Computed values

Formula; Space group; System; Method; ΔV/V [%]
CSe2; P42/mnm, #136; under 1.5 GPa pressure; HSE06+D3; -22.63
ZnCd4O5; R3m, #160; under 8 GPa pressure; r2SCAN; -6.283
scheelite-type MoSrO4; I41/a, #88; under 4 GPa pressure; HSE06; -5.053
TaSrH7; P21/m, #11; under 12 GPa pressure; HSE06; -16.26
TiP2O6F2; P-3, #147; under 0.5 GPa pressure; HSE06+D3; -2.141
Al2LuLaO6; P4/mmm, #123; under 3 GPa pressure; HSE06; -1.344
SbGaSeTe2; R3m, #160; under 2 GPa pressure; r²SCAN+D3(BJ); -5.434
OsO4; I-42m, #121; under 4 GPa pressure; HSE06+D3; -21.20
AuSrAs; P-6m2, #187; under 0.5 GPa pressure; r2SCAN; -0.823
Cu2LuLaO6; R32, #155; under 12 GPa pressure; r2SCAN; -5.513
Ga2Rh4CrAl; P4/mmm, #123; under 12 GPa pressure; PBEsol; -4.822
LiICl2; P63/mmc, #194; under 2 GPa pressure; HSE06; -8.884
SnZnAg2S4; I-42m, #121; under 1.5 GPa pressure; HSE06; -2.402
Pd4RuFe3Sc8; I4/mmm, #139; under 12 GPa pressure; r2SCAN; -7.621
W2Ca6N6O; R-3, #148; under 3 GPa pressure; r2SCAN; -3.552
Bi2Sn3Sb6; R3m; at 2 GPa; r2SCAN; -4.354
LaAgTiO4; P4/nmm; at 6 GPa; HSE06; -4.172
Zn3S2Se; P63mc, #186; under 4 GPa pressure; PBEsol; -4.781
CB4Cl6O; R3m, #160; under 1 GPa pressure; HSE06+D3; -10.62
LaNiO2; P4/mmm; at 15 GPa; r2SCAN; -7.807
Ga2PdCo2IrMn2; P-4m2, #115; under 2 GPa pressure; r2SCAN; -1.112
Co4PtPd2Ni3; P4mm; at 5 GPa; PBEsol; -2.049
AgYBa2O4; P4/mmm, #123; under 10 GPa pressure; HSE06; -9.614
Ge5Si5C4; R3m, #160; under 4 GPa pressure; r2SCAN; -4.070